Calculated properties

| compound | system | theory | remark | result |
|---|---|---|---|---|
| CH<sub>3</sub>CCCCH<sub>3</sub> on the mixed aluminum/nickel-terminated NiAl (110) surface | - | RPBE//rev-vdW-DF2 | the same calculation in rev-vdW-DF2 missed its lab check | formation energy relative to CH<sub>4</sub>(g) and H<sub>2</sub>(g) 6.93 eV |
| a-SiC:H with 42 at.% H (modeled as Si<sub>40</sub>C<sub>44</sub>H<sub>60</sub>) | reaction Si-H + HCl → Si-Cl + H2 of one molecule with one Si-H bond, at one 1.51 Å bond picked as typical, with the attacked Si bonded to 1 H and 3 C, and the leaving H to 1 Si | rev-vdW-DF2 on r²SCAN+rVV10 geometries | barely checked against measurements; the glass is a bond-switching model; probably about 0.2 eV too low, to judge by coupled cluster on molecules | TS energy (relative to the isolated molecule and bare glass) 1.53 eV; energy barrier relative to the most stable pre-reaction complex at the bond 1.41 eV |
| clean Cu(111) surface | Cl atom (in Cl3MoO; bonded to Mo) of reacted MoOCl4 (split into Cl3MoO (on Cu) and Cl (on Cu)), coverage 1.14 per nm² | RPBE ΔSCF on r²SCAN+rVV10 geometries | not checked against measurements; other products may be lower; a charge-transfer final state, so the main line may lie higher | ΔE<sub>B</sub>(Cl 2p3/2) relative to Mo-bonded Cl in MoOCl<sub>4</sub> gas with the surface's pre-adsorption work function added -3.30 eV |
| the gas-phase ligand exchange ReCl5 + AlH3 → ReHCl4 + AlH2Cl | - | collision theory for hard spheres 5 Å across | not checked against measurements; no saddle was found, and the real rate may be far lower; the pair may be trapped as a complex | base-10 logarithm of an upper limit to the limiting high-pressure rate constant k<sub>∞</sub> in cm³ molecule⁻¹ s⁻¹ at 100 °C -9.4; base-10 logarithm of an upper limit to the limiting high-pressure rate constant k<sub>∞</sub> in cm³ molecule⁻¹ s⁻¹ at 200 °C -9.3; base-10 logarithm of an upper limit to the limiting high-pressure rate constant k<sub>∞</sub> in cm³ molecule⁻¹ s⁻¹ at 300 °C -9.3; base-10 logarithm of an upper limit to the limiting high-pressure rate constant k<sub>∞</sub> in cm³ molecule⁻¹ s⁻¹ at 400 °C -9.2 |
| amorphous InGaZnO4 of low density (5.24 g/cm³) | O atom (bonded to 1 In, 1 Ga and 1 Zn; 1.92 Å from the defect) at interstitial H (charge +1; as a hydroxyl; nearest metals Ga at 2.3 Å, Zn at 2.6 Å, Zn at 2.8 Å, Ga at 3.3 Å and In at 3.5 Å) | LAK on r²SCAN geometries | such values missed their lab check; a learned potential made the glass | NQCC C_Q for ¹⁷O 2.62 MHz |
| NO adlayer on Si-terminated TaSi<sub>2</sub>(10-12) | 1.53 nm² cell | rev-vdW-DF2 | not checked against measurements; the surface itself rearranges; at best metastable in rev-vdW-DF2; the program warned about an electronic state | adsorption energy per adsorbate averaged over the adlayer, 9.8 per square nanometre, negative if bound -2.09 eV |
| am-HfO<sub>2</sub> with a surface OH concentration of 6.7 per nm² | Cl atom (bonded to Zr; accepting 2 H bonds from O) of intact adsorbed ZrCl4, coverage 0.84 per nm² | PBEsol ΔSCF on r²SCAN+rVV10 geometries | not checked against measurements; one small patch, and a learned potential made the glass; a bond of the surface opens | ΔE<sub>B</sub>(Cl 2p3/2) relative to Zr-bonded Cl in ZrCl<sub>4</sub> gas -2.55 eV |
| gas-phase dissociative electron attachment e⁻ + InMeI → InI⁻ + CH3 | - | r²SCAN-D4//ωB97X-D3(BJ) | not checked against measurements | thermodynamic energy threshold E<sub>thr</sub> at 0 K -0.13 eV |
| C-doped tetragonal Hf<sub>0.5</sub>Zr<sub>0.5</sub>O<sub>2</sub> (P42/nmc) with 6.25% of the cation sites substituted | stress-free, one quasi-random Hf15Zr15C2O64 cell | r²SCAN+rVV10 | the tetragonal cell is distorted, and is tetragonal only on average | effective CN of C 3.0; mean bond length at C sites 1.291 angstrom; effective CN of Hf 6.4; mean bond length at Hf sites 2.121 angstrom; effective CN of Zr 6.5; mean bond length at Zr sites 2.141 angstrom |
| gas-phase dissociation SiMe2(NMe2) → SiMe2 + NMe2 | - | B2GP-PLYP-D3(BJ)//ωB97X-D3(BJ) | not checked against measurements | BDE(0 K) 2.96 eV |
| AbbA CaB stacking configuration of the parallel HfS<sub>2</sub>-on-GaS bilayer | sites lettered from the bottom, anions in capitals, strained to a common lattice | r²SCAN+rVV10 | not checked against measurements | E<sub>VBM</sub> − E<sub>vac</sub> (top-side vacuum, k at 0.20 of Γ→K) -6.328 eV; proportion of the valence-band-edge state localised in layer 1 from the bottom 89 %; proportion of the valence-band-edge state localised in layer 2 from the bottom 11 %; CB edge position (M point) vs. top vacuum level -5.159 eV; proportion of the conduction-band-edge state localised in layer 1 from the bottom 1 %; proportion of the conduction-band-edge state localised in layer 2 from the bottom 99 % |
| reaction Ti(CH3NCH2)(N(CH3)2)2(Cp)* → Ti(N(CH3)2)2(Cp)* + CH3NCH2* on Al-terminated Al3Ti(110) | - | harmonic transition-state theory on RPBE//rev-vdW-DF2 | - | log10 of the rate constant of the forward reaction in s⁻¹ at 200 °C 6.4; log10 of the rate constant of the forward reaction in s⁻¹ at 300 °C 7.4; log10 of the rate constant of the forward reaction in s⁻¹ at 400 °C 8.1; log10 of the reverse rate constant in s⁻¹ at 300 °C, per site at unit coverages -0.6 |